First-principles data

ZnGaON (Pmc21) was studied in r2SCAN+SOC, where its valence-band spin splitting equals 0.00 meV and its energy separation of the spin-split conduction bands equals 0.00 meV. orthorhombic TlSO2Br (Pmmn) was studied in r2SCAN+SOC, where its valence-band spin splitting equals 0.00 meV, its coefficient α of the SOC-induced valence-band spin splitting equals 0.00 eV Å, its energy separation of the spin-split conduction bands equals 0.00 meV and its spin-splitting coefficient α for conduction electrons equals 0.00 eV Å. orthorhombic LiNb6Cl19 (Pmma) was studied in r2SCAN+SOC, where its valence-band spin splitting equals 0.00 meV, its coefficient α of the SOC-induced valence-band spin splitting equals 0.00 eV Å, its energy separation of the spin-split conduction bands equals 0.00 meV and its spin-splitting coefficient α for conduction electrons equals 0.00 eV Å. ReAlSi (P4/nmm) was studied in r2SCAN+SOC, where its valence-band spin splitting equals 0.00 meV, its coefficient α of the SOC-induced valence-band spin splitting equals 0.00 eV Å, its energy separation of the spin-split conduction bands equals 0.00 meV and its spin-splitting coefficient α for conduction electrons equals 0.00 eV Å. ZnSb2O(PO4)2 (P212121) was studied in r2SCAN+SOC, where its valence-band spin splitting equals 4 meV and its energy separation of the spin-split conduction bands equals 0.00 meV. Within r2SCAN+SOC, monoclinic Sr2Sb3 (P21/c) is found to have a valence-band spin splitting of 0.00 meV, a coefficient α of the SOC-induced valence-band spin splitting of 0.00 eV Å, an energy separation of the spin-split conduction bands of 0.00 meV and a spin-splitting coefficient α for conduction electrons of 0.00 eV Å. Sr2CeMgS5 (Cmc21) was studied in r2SCAN+SOC, where its valence-band spin splitting equals 0.00 meV and its energy separation of the spin-split conduction bands equals 7 meV. triclinic In(IO3)2(OH)·H2O (P-1) was studied in r2SCAN+SOC, where its valence-band spin splitting equals 0.00 meV, its coefficient α of the SOC-induced valence-band spin splitting equals 0.00 eV Å, its energy separation of the spin-split conduction bands equals 0.00 meV and its spin-splitting coefficient α for conduction electrons equals 0.00 eV Å. rhombohedral NaYIn4S8 (R3m) was studied in r2SCAN+SOC, where its valence-band spin splitting equals 6 meV, its coefficient α of the SOC-induced valence-band spin splitting equals 0.12 eV Å and its energy separation of the spin-split conduction bands equals 0.00 meV. hexagonal Ba2Mg12Si7 (P-6) was studied in r2SCAN+SOC, where its valence-band spin splitting equals 0.00 meV and its energy separation of the spin-split conduction bands equals 3 meV. monoclinic Cs3BiF6 (P21/c) was studied in r2SCAN+SOC, where its valence-band spin splitting equals 0.00 meV, its coefficient α of the SOC-induced valence-band spin splitting equals 0.00 eV Å, its energy separation of the spin-split conduction bands equals 0.00 meV and its spin-splitting coefficient α for conduction electrons equals 0.00 eV Å. tetragonal MgGaAlO4 (P4122) was studied in r2SCAN+SOC, where its valence-band spin splitting equals 0.00 meV and its energy separation of the spin-split conduction bands equals 0.00 meV. Within r2SCAN+SOC, rhombohedral K2ScIO6 (R-3m) is found to have a valence-band spin splitting of 0.00 meV, a coefficient α of the SOC-induced valence-band spin splitting of 0.00 eV Å, an energy separation of the spin-split conduction bands of 0.00 meV and a spin-splitting coefficient α for conduction electrons of 0.00 eV Å. CdSn2Br6 (R-3m) was studied in r2SCAN+SOC, where its valence-band spin splitting equals 0.00 meV, its coefficient α of the SOC-induced valence-band spin splitting equals 0.00 eV Å, its energy separation of the spin-split conduction bands equals 0.00 meV and its spin-splitting coefficient α for conduction electrons equals 0.00 eV Å. Within r2SCAN+SOC, tetragonal Tl4Cd3F10 (I4/mmm) is found to have a valence-band spin splitting of 0.00 meV, a coefficient α of the SOC-induced valence-band spin splitting of 0.00 eV Å, an energy separation of the spin-split conduction bands of 0.00 meV and a spin-splitting coefficient α for conduction electrons of 0.00 eV Å. Within r2SCAN+SOC, tetragonal Hg2CdF6 (P42/mnm) is found to have a valence-band spin splitting of 0.00 meV, a coefficient α of the SOC-induced valence-band spin splitting of 0.00 eV Å, an energy separation of the spin-split conduction bands of 0.00 meV and a spin-splitting coefficient α for conduction electrons of 0.00 eV Å. Within r2SCAN+SOC, monoclinic C12H8FeN4S2 (C2/c) is found to have a valence-band spin splitting of 0.00 meV, a coefficient α of the SOC-induced valence-band spin splitting of 0.00 eV Å, an energy separation of the spin-split conduction bands of 0.00 meV and a spin-splitting coefficient α for conduction electrons of 0.00 eV Å. Within r2SCAN+SOC, cubic AgAl5Te8 (F-43m) is found to have a valence-band spin splitting of 3 meV and an energy separation of the spin-split conduction bands of 0.00 meV. orthorhombic NaSr3Br7 (Cmcm) was studied in r2SCAN+SOC, where its valence-band spin splitting equals 0.00 meV, its coefficient α of the SOC-induced valence-band spin splitting equals 0.00 eV Å, its energy separation of the spin-split conduction bands equals 0.00 meV and its spin-splitting coefficient α for conduction electrons equals 0.00 eV Å. monoclinic Na3GaRh2O6 (C2/m) was studied in r2SCAN+SOC, where its valence-band spin splitting equals 0.00 meV, its coefficient α of the SOC-induced valence-band spin splitting equals 0.00 eV Å, its energy separation of the spin-split conduction bands equals 0.00 meV and its spin-splitting coefficient α for conduction electrons equals 0.00 eV Å. monoclinic BiPaS4 (P2/m) was studied in r2SCAN+SOC, where its valence-band spin splitting equals 0.00 meV, its coefficient α of the SOC-induced valence-band spin splitting equals 0.00 eV Å, its energy separation of the spin-split conduction bands equals 0.00 meV and its spin-splitting coefficient α for conduction electrons equals 0.00 eV Å. Within r2SCAN+SOC, monoclinic ZnSc2(SeO3)4 (Pc) is found to have a valence-band spin splitting of 0.00 meV and an energy separation of the spin-split conduction bands of 20 meV. tetragonal RbCaH2F (P4/mmm) was studied in r2SCAN+SOC, where its valence-band spin splitting equals 0.00 meV, its coefficient α of the SOC-induced valence-band spin splitting equals 0.00 eV Å, its energy separation of the spin-split conduction bands equals 0.00 meV and its spin-splitting coefficient α for conduction electrons equals 0.00 eV Å. monoclinic potassium hexachlorohafnate (P21/c) was studied in r2SCAN+SOC, where its valence-band spin splitting equals 0.00 meV, its coefficient α of the SOC-induced valence-band spin splitting equals 0.00 eV Å, its energy separation of the spin-split conduction bands equals 0.00 meV and its spin-splitting coefficient α for conduction electrons equals 0.00 eV Å.